First-principles data

Within r2SCAN meta-GGA, Cl substituting for S (site 3 of 4) in AgS2 (space group Cc) (1 in 32) is found to have a calculated widest DOS gap near the Fermi level E_F of 1.209 eV and a calculated energy of the lowest unoccupied state relative to the highest occupied state of 0.507 eV.
ThIr₂Ge₂ (space group P4/nmm, No. 129) was studied in r2SCAN+D3(BJ)-ATM (remark: doubtful), where its D(E) averaged from about 0.2 eV below to about 0.2 eV above E_F equals 0.463 states/eV per atom.
Within DFT (PBEsol), Ge₄N₄SO (space group Cm, No. 8) is found to have a formation enthalpy of -0.42 eV atom⁻¹.
Cu₂SiSe₂S (space group Cmc2₁, No. 36) was studied in DFT-LDA (remark: doubtful: it includes the strain energy of another functional's geometry), where its ΔH_mix relative to Cu₂SiS₃ (Cmc21) and Cu₂SiSe₃ (Cmc21) equals 8.562 meV atom⁻¹.
CsBC2F8 (space group P21/m) was studied in HLE16, where its calculated widest DOS gap near the Fermi level E_F equals 8.428 eV and its calculated energy of the lowest unoccupied state relative to the highest occupied state equals 8.428 eV.
Within DFT-LDA, the (100) IrPt₄Pd₃ surface (space group I4/mmm, No. 139) (7.8 Å film) is found to have a vacuum work function of 5.70 eV.
A 2D form of Hf₂TiS₆ was studied in HISS, where its calculated widest DOS gap near the Fermi level E_F equals 2.051 eV and its calculated energy of the lowest unoccupied state relative to the highest occupied state equals 2.051 eV.
A neutral In vacancy (next to 1 P and 3 Sb) in InGaPSb (space group Cm) (36-atom cell, from the pure elements) was studied in HSE06 hybrid DFT (remark: doubtful: it includes the strain energy of another functional's geometry), where its energy of formation equals 2.59 eV.
Within r2SCAN+rVV10, the (101̄1) Ni₆Zn₈Ga surface (space group R3̄, No. 148) (11.1 Å film) is found to have a D(E) averaged from about 0.2 eV below to about 0.2 eV above E_F of 0.503 states/eV per atom.
The (10-10) surface of La2Cu3Si (space group P63/mmc) (9.5 Å film) was studied in r2SCAN meta-GGA, where its D(E) averaged from about 0.2 eV below to about 0.2 eV above E_F equals 0.579 states/eV per atom.
YTi2Ga2 (space group I4/mmm) was studied in r2SCAN meta-GGA, where its calculated E_g equals 0.00 eV.
Within DFT (PBEsol), Sc₄SbTeSeS (space group P2/m, No. 10) is found to have a formation enthalpy of -1.47 eV atom⁻¹.